Within HSE06, a S substitutional on N next to a Li substitutional on Ga in gallium(III) nitride (net charge 0, electron spin 1/2, roughly Cs local symmetry) is found to have a spin population summed over all Ga atoms of -0.01 electrons, a spin population summed over all Li atoms of 0.03 electrons, a spin population summed over all N atoms of 0.95 electrons and a spin population summed over all S atoms of 0.03 electrons.